First-principles data

| Crystal | Symmetry | System | Method | Remark | Surface energy per unit area [J m⁻²] |
|---|---|---|---|---|---|
| (010) IrPtSi2 surface | P2_1/m | 7.1 Å film | PBEsol | - | 2.2 |
| (101) Co2B surface | I4/mcm | 6.4 Å film | optB88-vdW | doubtful: it includes the strain energy of another functional's geometry | 2.9 |
| (010) TaNbCN surface | Cm | 7.5 Å film | MACE-MPA-0 (machine-learned potential) | - | 2.3 |
| (10-10) wurtzite AlN surface | - | 5.4 Å film | LDA | doubtful: it includes the strain energy of another functional's geometry | 2.3 |
| (11-20) GaAlPSb surface | R3m | 6.2 Å film | LDA | doubtful: it includes the strain energy of another functional's geometry | 0.7 |
| CdZnTe2 | I-42d | (110) surface, 6.7 Å film | PBE | - | 0.3 |
| (001) SrZrO3 surface | Pnma | 8.7 Å film | RPBE | doubtful: it includes the strain energy of another functional's geometry | 1.0 |
| (110) B1 CsCl surface | - | 12.2 Å film | MS2 | doubtful: it includes the strain energy of another functional's geometry | 0.2 |
| Hf3C2N | I4/mmm | (001) surface, 20.6 Å film | PBEsol | - | 2.0 |
| (11-20) Cd5S3Se2 surface | R3m | 8.4 Å film | LDA | doubtful: it includes the strain energy of another functional's geometry | 0.5 |
| (001) anti-PbCl2-type Cs2Se surface | - | 10.7 Å film | CHGNet 0.3.0 (machine-learned potential) | - | 0.0 |
| Mg2Sn | P-62m | (10-10) surface, 19.4 Å film | LDA | - | 0.6 |
| (010) CaCd2C3N6 surface | C2/m | 16.0 Å film | PBEsol | - | 0.5 |
| (100) monoclinic AlNbO4 surface | - | 5.8 Å film | MACE-MPA-0 (machine-learned potential) | - | 0.6 |
| tetrataenite (NiFe) | - | (110) face, 3.5 Å film | PBEsol | - | 2.7 |
| (010) Cu2InAlO4 surface | C2/m | 6.2 Å film | SevenNet-l3i5 (machine-learned potential) | - | 0.7 |
| (100) HfTiN surface | Pmn2_1 | 6.3 Å film | MACE-MPA-0 (machine-learned potential) | - | 2.2 |
| fcc La | Fm-3m | (001) surface, 10.3 Å film | RPBE | doubtful: it includes the strain energy of another functional's geometry | 0.6 |
| (10-10) PdNiSi surface | P-62m | 16.0 Å film | PBE | - | 1.7 |
| (111) Al3Zn surface | Pm-3m | 13.9 Å film | PBEsol | doubtful: it includes the strain energy of another functional's geometry | 0.9 |
| (100) In3As2Sb surface | I-4m2 | 8.9 Å film | PET-OMAD-S (machine-learned potential) | - | 0.5 |
| (100) Lu2Pd2Pb surface | P4/mbm | 7.7 Å film | PET-OMat-S (machine-learned potential) | - | 1.0 |
| (110) TiVMnFe surface | P4mm | 8.1 Å film | PBEsol | doubtful | 3.0 |
| (010) Ni2GeSi surface | Pmc2_1 | 17.2 Å film | MACE-MPA-0 (machine-learned potential) | - | 1.9 |